DFT results

AgCu2In (space group P-6m2, #187) by PBE -> density of states within about 0.2 eV of the Fermi energy 0.343 states/eV per atom
Sb2SrZn2 (space group P-3m1, #164) by PBEsol (remark: doubtful) -> density of states within about 0.2 eV of the Fermi energy 0.043 states/eV per atom
alpha′-Ag3In (space group Pm-3m), at 2.5 GPa by PBEsol (remark: doubtful) -> density of states within about 0.2 eV of the Fermi energy 0.288 states/eV per atom
NWZr (space group P3m1, #156), using the ZrWC cell parameters by LDA (VWN) -> density of states within about 0.2 eV of the Fermi energy 0.386 states/eV per atom, average vF 5.817 10⁵ m/s